* polar orthorhombic HfO$_2$ with both Sn substitution (3.12% of cation sites) and uncompensated O-site vacancies (1.56% of O sites), fully relaxed, single Hf$_{31}$SnO$_{63}$ SQS: r2SCAN+rVV10 theoretical density 10.419 g/cm3, effective frequency of the polar phonons 307 cm⁻¹
* restructured amorphous SiO$_2$ surface bearing free OH groups following uptake of 5.5 HF per nm², removal of one surface atom as H2O(g), 1.45 nm² surface cell: r2SCAN+rVV10 (remark: not checked against measurements; a rebuilt layer, which a real surface needn't reach; an upper bound; one patch of a glass that a learned potential made) removal energy of the most easily removed site found, with surface species providing any ligands 0.46 eV